crystal & symmetry & system & functional & result \\
\hline
CrVO4-type AlPO$_{4}$ & - & neutral P-site vacancy, 48-site supercell, all Δμ = 0 relative to the elemental phases & r²SCAN & E$_{f}$ 15.20 eV \\
Mg4Au3Cu & R-3m & - & MACE-MPA-0 (machine-learned potential) & mean atomic volume 17.4 Å^3/atom \\